First-principles data

| crystal | symmetry | case | functional | remark | result |
|---|---|---|---|---|---|
| Rh | Fm3̄m | freestanding 0.66 nm (111) film, 3 atomic layers thick, [101̄] transport direction, T = 300 K | PBEsol on rescaled r2SCAN geometries | not checked against measurements | ballistic Landauer conductance per unit width at μ − EF = -0.2 eV 19.1 G₀/nm; ballistic Landauer conductance per unit width at μ − EF = -0.1 eV 18.8 G₀/nm; ballistic Landauer conductance per unit width at μ − EF = +0.1 eV 17.5 G₀/nm; ballistic Landauer conductance per unit width at μ − EF = +0.2 eV 17.9 G₀/nm |
| wurtzite-type GaN with strontium substituted on 25% and hafnium on 25% of the cation sites | - | zero external stress, random alloy modelled by one Ga₂₄Sr₁₂Hf₁₂N₄₈ SQS, no domain walls | r²SCAN | not checked against measurements | elastic constant C11 188 GPa; elastic constant C12 114 GPa; elastic constant C13 92 GPa; elastic constant C33 161 GPa; elastic constant C44 56 GPa |
| InGaZnO₄ in the amorphous state | - | O atom (of a hydroxyl; neighbours Zn at 2.00 Å (which has 4 O), In at 2.17 Å (3 O); H at 0.976 Å; 0.98 Å from the defect) at interstitial H (charge -1; as a hydroxyl; nearest metals In at 2.6 Å, Zn at 2.6 Å, Ga at 2.7 Å, Ga at 2.8 Å and In at 3.0 Å) | r2SCAN ΔSCF | a learned potential made the glass; metals trap two of the electrons, and in HSE06 such forms are almost never as stable as charge +1; includes a lasting rearrangement of the glass; without the cell's charged background, about 0.2 eV higher per unit of positive charge | O 1s core-level shift (CLS) from the mean O binding energy in the pristine film 0.29 eV |
| all-amorphous Al₂O₃-on-SiO₂ stack | - | Al atom (bonded to 4 O at 1.70 to 1.80 Å; 2.3 Å from the defect's centre; at the interface) at interstitial H (charge +1; 1.5 Å into the amorphous SiO2 from the interface) in a stack | r2SCAN ΔSCF on HSE06 geometries | atoms' shifts narrowly missed their lab check; one small model of the interface; includes a wider rearrangement of the stack; the frozen core made Al's shifts 12% off in test molecules; not converged with the cell's size | Al 2p CLS vs. mean BE inside defect-free a-Al₂O₃ 0.57 eV |
| gaseous Rh(allyl)2⁻ | - | singlet, anion of: bis(allyl)rhodium | ωB97X-D3(BJ) | - | Hirshfeld charge of the rhodium atom 0.13 e; Hirshfeld charge on each allyl ligand -0.56 e |
| gas-phase electron-impact dissociative ionization ZrF₄(CO) + e⁻ → F⁺ + ZrF₃(CO) + 2e⁻ | - | - | r2SCAN-D4//ωB97X-D3(BJ) | not checked against measurements | thermochemical threshold at 0 K 23.72 eV |
| polar orthorhombic (Pca21) HfO2 with uncompensated vacancies on 1.56% of the O sites | - | (001) film at +2% biaxial strain, Hf32O63 cell, single domain, axis 1 the long one and 3 along the polarization as counted from fluorite | r2SCAN+rVV10 | not checked against measurements | elastic constant C44 93 GPa; elastic constant C55 82 GPa; elastic constant C66 119 GPa |
| CuTi₂ | I4/mmm | r2SCAN-relaxed structure | r²SCAN | - | ballistic conductance per unit area across the (001) plane 0.369 ×10¹⁵ S/m²; ballistic conductance per unit area across the (100) plane 0.479 ×10¹⁵ S/m²; ballistic conductance per unit area across the (110) plane 0.475 ×10¹⁵ S/m²; ballistic conductance per unit area across the (101) plane 0.471 ×10¹⁵ S/m²; ballistic conductance per unit area across the (111) plane 0.472 ×10¹⁵ S/m² |
| La,Sc-codoped polar orthorhombic (Pca2_1) HfO₂ with La on 6.25% and Sc on 6.25% of the cation sites and compensating vacancies on 3.12% of the O sites | - | mechanically free, single Hf₂₈La₂Sc₂O₆₂ SQS, monodomain, long axis as 1, polarization as 3, sign of P taken from the fluorite reference | r2SCAN+rVV10 | not checked against measurements | piezoelectric strain coefficient d33 -2.6 pm/V; piezoelectric strain coefficient d31 -1.7 pm/V; piezoelectric strain coefficient d32 -3.1 pm/V; piezoelectric strain coefficient d15 -2.4 pm/V; piezoelectric strain coefficient d24 5.6 pm/V; effective piezoelectric coefficient d33,f of a clamped film along c -4.07 pm/V |
| reaction AlH(CH3)2* → Al(CH3)2* + H* on Al-terminated θ-CuAl2(001) precovered with 15.7 Al per nm² | - | in-plane cell area 1.46 nm² | optB88-vdW//rev-vdW-DF2 | this method puts whole depositions too far uphill | ΔE_rxn (species adsorbed separately) 0.19 eV |
| amorphous SiO₂ with 4.1 OH per 100 Å² of surface | - | MoOCl4 adsorbed on a full inhibitor layer of ethanol (bound by EtOH + OH* → C2H5O* + H2O; 3.4 per nm²), A = 1.45 nm² per cell | optB88-vdW//r2SCAN+rVV10 | not checked against measurements; one patch of a glass that a learned potential made; the slab has a lower form | molecular adsorption energy, E(surface + molecule) − E(surface) − E(molecule) -0.86 eV |
| Si₂V | P6₂22 | Co_V | r²SCAN | not checked against measurements | ΔEf relative to the most stable Co site (V-rich limit set by E_f = 0 for a native defect) 1.24 eV; ΔEf relative to the most stable Co site (Si-rich limit set by E_f = 0 for a native defect) 0.00 eV; formation energy above that of the most favorable Co site, for chemical potentials at the middle of their allowed range 0.00 eV |
| oxygen-deficient antipolar Pbca ZrO₂ with cation fractions of 12.5% Y and 6.25% Ce compensated by vacancies at 3.12% of the oxygen positions | - | zero pressure, one Zr₂₆Y₄Ce₂O₆₂ SQS | r2SCAN+rVV10 | the antipolar phase is strongly distorted | effective CN of Y 6.7; d_mean(Y), bond length 2.293 Å; effective CN of Zr 6.6; d_mean(Zr), bond length 2.147 Å; effective CN of Ce 7.2; d_mean(Ce), bond length 2.311 Å |
| otherwise H-covered 4H-SiC(000-1) with bilayer steps | - | reaction Si2H6(g) → SiH3* + SiH3* (dissociative adsorption; SiH3 goes to the C atom and SiH3 to the Si atom) at an atom of a step's edge and a top atom bonded to it (bare Si and bare C), 2.62 nm² cell | rev-vdW-DF2//r2SCAN+rVV10 | r2SCAN+rVV10 missed its lab check on barriers; other bonds change too; the product isn't quite the equation's | reverse barrier 0.95 eV |
| gas-phase reaction InMe2(OiPr) + NH3 → InMe(NH2)(OiPr) + CH4 | - | - | transition-state theory on ωB97M(2)//PBE0-D3(BJ) | not checked against measurements; the barrier from the reactants' complex may be much higher | log10(k′/s⁻¹), with k′ the pseudo-first-order rate constant at 100 Pa co-reactant and 200 °C -8.3; log10(k′/s⁻¹), with k′ the pseudo-first-order rate constant at 100 Pa co-reactant and 300 °C -6.5; log10(k′/s⁻¹), with k′ the pseudo-first-order rate constant at 100 Pa co-reactant and 400 °C -5.2 |
| baddeleyite-type HfO₂ | - | Feᵢ, q = 0, S = 1, approximate C1 symmetry | r2SCAN on HSE06 geometries | - | summed spin population Σρ(Fe) 2.40 electrons; summed spin population Σρ(Hf) -0.40 electrons; summed spin population Σρ(O) 0.00 electrons |
| dual cation-doped m-HfO₂ (P21/c) with Al on 12.5% and Ce on 6.25% of cation sites and charge-compensating vacancies on 3.12% of O sites | - | zero pressure, one Hf₂₆Al₄Ce₂O₆₂ SQS | PBEsol | not checked against measurements | shortest cell edge in the pseudocubic setting 5.085 Å; intermediate pseudocubic lattice constant 5.125 Å; pseudocubic long-axis length 5.280 Å |
| Si(100)-(2×1), with one H on each dimer atom | - | reaction Si-H* + MoO2Cl2 → Si-Cl* + MoHO2Cl, 1.18 nm² cell | optB88-vdW//r2SCAN+rVV10 | r2SCAN+rVV10 missed its lab check on barriers; a lower, reacted state exists | activation barrier from the adsorbed state 0.99 eV |
| Ru(tmm)(CO)3 adsorbed on Ru(0001) precovered with 3.8 NH per nm² | - | 1.59 nm² cell, tmm: trimethylenemethane | rev-vdW-DF2 | an adsorbed state may be short-lived | shortest Ru(adsorbate)–Ru(surface) bond length 2.71 Å; shortest C–Ru bond length between adsorbate and surface 2.08 Å; shortest O–Ru bond length between adsorbate and surface 2.20 Å; largest Ru-C bond length inside the adsorbate 2.27 Å; longest intra-adsorbate C-C bond length 1.48 Å; largest C-O bond length inside the adsorbate 1.25 Å |
| gaseous ZrBr2 | - | name: zirconium dibromide | ωB97M-V without VV10//ωB97X-D3(BJ) | - | permanent dipole moment 1.68 D |
| the reactant complex of the gas-phase oxidative addition IrCl3 + NH3 → IrH(NH2)Cl3 | - | triplet | ωB97X-D3(BJ) | - | r_N–H (bond cleaved in the reaction) 1.02 Å; MBO of the N–H bond that breaks in the reaction 0.95; Ir–N distance (bond formed in the reaction) 2.11 Å; Ir-N Mayer bond order (bond formed by the reaction) 0.55; Ir–H distance (bond formed in the reaction) 2.62 Å; Ir-H Mayer bond order (bond formed by the reaction) 0.00 |
| amorphous mixed oxide of indium, gallium and zinc in the atomic proportions 4:2:3 | - | O atom (bonded to 2 In and 2 Ga; to 2 In and 1 Ga without the defect; 3.29 Å from the defect) at interstitial H (charge -1; as a hydroxyl; nearest metals Ga at 2.4 Å, Zn at 2.6 Å, Zn at 2.8 Å, In at 2.9 Å and Ga at 3.0 Å) | r²SCAN | not checked against measurements; a learned potential made the glass; metals trap two of the electrons, and in HSE06 such forms are almost never as stable as charge +1; without the cell's charged background, about 0.2 eV higher per unit of positive charge; with the core hole its sign may differ | O 1s XPS binding energy shift (initial-state approximation) referenced to the mean of all O sites in the defect-free film 0.24 eV; O 1s binding energy shift in the initial-state approximation, relative to the same atom without the defect -0.05 eV |
| clean β-Ga₂O₃(010) | - | ligand transfer O* + NbF5 → O-NbF4* + F*, which hands F to a top Ga atom (originally bonded to 3 O), surface area of 1.37 nm² per cell | r2SCAN+rVV10 | a ligand has nearly transferred in the adsorbed state; the surface is metastable, as it has a lower form | ZPE correction to the adsorption energy before reaction 0.06 eV |
| the aqueous equilibrium [ZrCl2(OH)2(H2O)2] ⇌ [ZrCl2(OH)3(H2O)]⁻ + H⁺ | - | - | r2SCAN-D4/SMD//B3LYP-D4 with 12 explicit outer waters | the same calculation in ωB97M-V/SMD missed its lab check; the method's mean absolute error on like measurements is 2.6 log units | pK_a at 25 °C 1.2 |